crystal; space group; functional; result
intermetallic Ta2Cd; I4/mmm, #139; r2SCAN+SOC; "density of states within about 0.2 eV of the Fermi level 1.040 states/eV per atom; mean Fermi velocity 3.301 10⁵ m/s"
LaPb2; Cmmm; HSE06 hybrid DFT; density of states within about 0.2 eV of the Fermi level 0.413 states/eV per atom